Computed values

2-fold supercell of the Mo Σ7(123) GB with its spacious atomic site vacant
functional: LDA (CP2K, on a learned potential's structure, transmission mesh ang: 130)
grain boundary specific resistivity: 0.83 fΩ m²